Simulation summary

With r2SCAN, we obtain for an As dangling bond (backed by one Al, one Ga and one In) with added Br near the interface of Al2O3 on As-terminated In0.5Ga0.5As(001) (in the In0.5Ga0.5As layer, 0.8 Å from its lower arsenic-terminated (001) boundary with Al2O3 (interface 2)) (remark: one site in one model; shallow levels aren't counted; a lower structure may be missing; the passivant doesn't stay bonded at the defect; includes a wider rearrangement of the stack; the defect moves or rebonds away from this site) a stable charge from the valence band maximum to the conduction band minimum of In0.5Ga0.5As of -2 e.